Calculated properties

- aqueous equilibrium HP2O7³⁻ ⇌ P2O7⁴⁻ + H⁺, ligand, in any protonation state: pyrophosphate: ωB97M-V/C-PCM//B3LYP-D4 with no outer waters and a literature proton hydration energy (remark: the same calculation in ωB97M-V/SMD missed its lab check) pKa at 25 °C 20.9
- [Ga(C5H7O2)(H2O)4]²⁺(aq) ⇌ [Ga(C5H7O2)(OH)(H2O)3]⁺(aq) + H⁺(aq), ligand, in any protonation state: acetylacetonate: ωB97M-V/SMD//B3LYP-D4 with 12 explicit outer waters plus a DLPNO-CCSD(T) correction found without them (remark: the same calculation in ωB97M-V/SMD missed its lab check; the method's mean absolute error on like measurements is 1.9 log units) pKa at 25 °C 4.6
- reversible dissociation of CH4O3S(aq) to CH3O3S⁻(aq) and H⁺(aq), ligand, in any protonation state: methanesulfonate: DLPNO-CCSD(T)/CBS//B3LYP-D4 plus ωB97M-V/SMD solvation with no outer waters and a literature proton hydration energy (remark: the same calculation in ωB97M-V/SMD missed its lab check; the method's mean absolute error on like measurements is 3.2 log units) pKa at 25 °C -4.6
- acid dissociation [Hf(C3H2O4)(OH)2(H2O)3] ⇌ [Hf(C3H2O4)(OH)3(H2O)]⁻ + H2O + H⁺ in aqueous solution, ligand, in any protonation state: malonate: LC-ωPBE-D3(BJ)/SMD//B3LYP-D4 with no outer waters and a literature proton hydration energy (remark: the same calculation in ωB97M-V/SMD missed its lab check; the method's mean absolute error on like measurements is 4.1 log units) pKa at 25 °C 2.1
- the aqueous equilibrium [InF(H2O)5]²⁺ ⇌ [InF(OH)(H2O)4]⁺ + H⁺: r2SCAN-D4/SMD//B3LYP-D4 with no outer waters and a literature proton hydration energy (remark: the same calculation in ωB97M-V/SMD missed its lab check; the method's mean absolute error on like measurements is 4.0 log units) pKa at 25 °C 1.7
- the aqueous equilibrium [Co(C3H4N2)(H2O)5]³⁺ ⇌ [Co(C3H3N2)(H2O)5]²⁺ + H⁺, ligand, in any protonation state: imidazole: PBE0-D3(BJ)/SMD//B3LYP-D4 with no outer waters and a literature proton hydration energy (remark: the same calculation in ωB97M-V/SMD missed its lab check; the method's mean absolute error on like measurements is 4.1 log units; a ligand is largely a radical, so the oxidation state is only formal; a species may have a lower form) pKa at 25 °C -5.1
- reaction [PdCl3(H2O)]⁻(aq) ⇌ [PdCl3(OH)]²⁻(aq) + H⁺(aq): ωB97M-V/C-PCM//B3LYP-D4 with no outer waters and a literature proton hydration energy (remark: the same calculation in ωB97M-V/SMD missed its lab check) pKa at 25 °C 9.6
- [Si(H3SiO4)2(OH)2] = [Si(H2SiO4)(H3SiO4)(OH)2]⁻ + H⁺ in aqueous solution, ligand, in any protonation state: silicate: ωB97M-V/C-PCM//B3LYP-D4 with no outer waters and a literature proton hydration energy (remark: the same calculation in ωB97M-V/SMD missed its lab check) pKa at 25 °C 8.1